Formula, Space group, Case, Theory, Calculated VBM–CBM gap [eV]
Ga2 S1 Se1, P-6m2, -1% uniaxial strain along [1-100], optB88-vdW, 1.1
Y3In4AlN8, C222, -, HSE06@PBE, 1.8